Simulation summary

Q: What does GGA-PBEsol give for MgZnW<sub>2</sub>O<sub>8</sub> (No. 3)?
A: The heat of formation is -2.3 eV atom⁻¹.

Task: estimate the optB88-vdW result for indium niobate (No. 115).
Answer: heat of formation -2.4 eV atom⁻¹

Task: estimate the GGA-PBEsol result for AlSi<sub>2</sub>S<sub>6</sub> (No. 21).
Answer: heat of formation -0.4 eV atom⁻¹

Task: estimate the GGA-PBE result for Fe<sub>2</sub>AsCl (No. 187) (remark: doubtful: it includes the strain energy of another functional's geometry).
Answer: heat of formation 0.1 eV atom⁻¹

Task: estimate the LAK result for CdAs (No. 186) (remark: doubtful: it includes the strain energy of another functional's geometry).
Answer: heat of formation 0.1 eV atom⁻¹

Task: estimate the DFT-LDA result for LiAgCuTe<sub>2</sub> (No. 12) (remark: doubtful: it includes the strain energy of another functional's geometry).
Answer: heat of formation 0.0 eV atom⁻¹

Task: estimate the PET-OMat-S (machine-learned potential) result for InGa<sub>3</sub>Al<sub>2</sub>P<sub>6</sub> (No. 115).
Answer: heat of formation -0.4 eV atom⁻¹

Q: What does GGA-PBEsol give for LiMgAuSn (No. 216)?
A: The heat of formation is -0.5 eV atom⁻¹.

Q: What does GGA-PBE give for MnFePd<sub>6</sub> (No. 225)?
A: The heat of formation is -0.2 eV atom⁻¹.

Task: estimate the r²SCAN result for In6SbAs5 (P3m1).
Answer: heat of formation -0.4 eV atom⁻¹

Q: What does r²SCAN give for CaZrAl8 (C2/m)?
A: The heat of formation is -0.1 eV atom⁻¹.

Q: What does MACE-MPA-0 (machine-learned potential) give for ZrTaSi<sub>2</sub> (No. 6)?
A: The heat of formation is -0.7 eV atom⁻¹.

Q: What does r2SCAN+D3(BJ) give for B<sub>2</sub>Te<sub>5</sub> (No. 87) (remark: doubtful: it includes the strain energy of another functional's geometry)?
A: The heat of formation is 0.2 eV atom⁻¹.

Q: What does GGA-PBEsol give for CaYGaO<sub>4</sub> (No. 107)?
A: The heat of formation is -2.8 eV atom⁻¹.

Task: estimate the GGA-PBE result for Sc<sub>3</sub>AlO<sub>6</sub> (No. 146).
Answer: heat of formation -3.4 eV atom⁻¹

Task: estimate the GGA-PBEsol result for SnGeSSe (No. 160).
Answer: heat of formation -0.3 eV atom⁻¹

Task: estimate the DFT-LDA result for Ge<sub>5</sub>Si (No. 189).
Answer: heat of formation 0.0 eV atom⁻¹

Task: estimate the PET-OMAD-S (machine-learned potential) result for ordered Na<sub>0.5</sub>Li<sub>0.5</sub>Cl (No. 38).
Answer: heat of formation -1.8 eV atom⁻¹

Task: estimate the DFT-LDA result for MoReTe<sub>4</sub> (No. 8) (remark: doubtful: it includes the strain energy of another functional's geometry).
Answer: heat of formation 0.0 eV atom⁻¹

Task: estimate the GGA-PBE result for VSiC<sub>2</sub> (No. 186) (remark: doubtful: it includes the strain energy of another functional's geometry).
Answer: heat of formation 0.1 eV atom⁻¹

Q: What does PBE+D3(BJ) give for TaWAs2Cl2 (P-6m2)?
A: The heat of formation is -0.1 eV atom⁻¹.

Q: What does SevenNet-0+D3(BJ) (machine-learned potential) give for ordered AlSe<sub>0.5</sub>S<sub>0.5</sub> (No. 160)?
A: The heat of formation is -0.8 eV atom⁻¹.

Task: estimate the GGA-PBEsol result for Nb3Si4C5Ge2 (Cm).
Answer: heat of formation 0.0 eV atom⁻¹

Q: What does GGA-PBEsol give for lanthanum lutetium oxide (No. 156)?
A: The heat of formation is -3.4 eV atom⁻¹.

Task: estimate the DFT-LDA result for ordered Sn<sub>0.2</sub>Si<sub>0.8</sub>C (No. 119) (remark: doubtful: it includes the strain energy of another functional's geometry).
Answer: heat of formation 0.0 eV atom⁻¹

Task: estimate the PET-OMAD-S (machine-learned potential) result for Y2Sc2InN5 (C2/m).
Answer: heat of formation -1.5 eV atom⁻¹

Task: estimate the GGA-PBEsol result for Pb<sub>2</sub>SnTiO<sub>6</sub> (No. 160).
Answer: heat of formation -1.9 eV atom⁻¹

Task: estimate the GGA-PBEsol result for TiHf<sub>2</sub>S<sub>3</sub>Se<sub>3</sub> (No. 156) (remark: doubtful: it includes the strain energy of another functional's geometry).
Answer: heat of formation -1.4 eV atom⁻¹

Q: What does DFT-LDA give for Ti<sub>2</sub>TaVSi<sub>4</sub> (No. 25) (remark: doubtful: it includes the strain energy of another functional's geometry)?
A: The heat of formation is -0.4 eV atom⁻¹.

Task: estimate the GGA-PBEsol result for SrAl2ZrO6 (I-42m).
Answer: heat of formation -3.1 eV atom⁻¹

Task: estimate the r²SCAN result for HfZr<sub>2</sub>VO<sub>8</sub> (No. 38).
Answer: heat of formation -3.4 eV atom⁻¹

Task: estimate the SevenNet-0 (machine-learned potential) result for ordered InSb<sub>0.5</sub>As<sub>0.5</sub> (No. 115).
Answer: heat of formation -0.2 eV atom⁻¹